PBE+D3(BJ) gives Sb incorporated on the Se sublattice (site 1 of 4) in Ga6In6TeS2Se9 (P31m) (1 in 9) an a-axis lattice constant of 6.796 Å, a lattice constant c of 16.43 Å, a doped-site bond distance d_avg, averaged over the 3 nearest neighbours of 2.765 Å and a per-atom volume change ΔV/V0 of 0.909 %. DFT-PBEsol gives BaRh2AsP (I4mm) an a-axis lattice constant of 3.956 Å and a lattice constant c of 12.72 Å. DFT-PBE predicts that a (001) slab of FeSi-type RuSi (9.5 Å film) has a work function φ of 4.60 eV. GFN1-xTB (tight binding) gives Al12P10SbAs (Amm2) an incompressibility of 58 GPa. DFT (LDA) predicts that L12 CdPt3 has a DOS within ~0.4 eV of EF of 0.823 states/eV per atom. BLYP predicts that AlGaNP (P3m1) (under +0.8% of biaxial strain in the (0001) plane) has a calculated HOMO-LUMO energy gap ΔEHL of 0.000 eV. PET-OMat-S (machine-learned potential) predicts that the (010) surface of CdHgZnTe3 (Imm2) (9.0 Å film) has a surface formation energy of 0.16 J m⁻². DFT-PBEsol gives a neutral Sb vacancy (next to 5 Co, 4 Fe and 2 W) in WFeCo2Sb2 (Pmma) (24-atom cell, from the pure elements) a formation enthalpy of 0.04 eV. DFT (LDA) gives a (001) slab of ordered Ge0.4Si0.6 (C2/m) (5.3 Å film, hydrogen-capped) an ionization energy of 5.39 eV. HSE06@PBE predicts that an atomically thin sheet of brucite (MgH2O2) (5 layers) has an ionization energy of 5.87 eV. DFT-PBEsol gives a (001) slab of tetragonal WSi2 (3.9 Å film) an average nearest-neighbor distance of 2.515 Å, a film thickness measured between the outermost atomic centers of 2.481 Å and a separation of the closest pair of atoms of 2.481 Å. DFT-PBE predicts that a (11-20) slab of Si2CGe (R3m) (5.3 Å film) has a work function φ of 4.99 eV. DFT-PBE predicts that an atomically thin sheet of MoWTeS3 has a formation enthalpy of -0.65 eV per atom. DFT-PBEsol predicts that a (010) slab of AuCa3 (Pnma) (9.7 Å film) has a surface formation energy of 0.55 J m⁻². DFT-PBEsol gives ZnCdMg2O4 (Pmm2) an average volume per atom of 10.4 Å³/atom. DFT-PBE gives a neutral lattice vacancy in face-centered cubic Pd (27-atom cell) (remark: doubtful) a DOS within ~0.4 eV of EF of 1.629 states/eV per atom.